With r2SCAN+rVV10, we obtain for a surface Si atom (bonded to 2 Si, and to O of the adsorbate; 0.3 Å above the adsorbate-free surface's top heavy atom) beside intact adsorbed acetic acid on clean Si(111)-(2×2) adatom–rest-atom surface (coverage 0.65 × 10¹⁴ cm⁻²) (remark: the real surface's full reconstruction is left out; at best metastable, as a reacted form is lower; a bond of the surface opens) a Si-Si bond length (min) of 2.41 Å, a maximum Si–Si bond length of 2.43 Å and a r(Si_surf–O_ads) of 1.66 Å.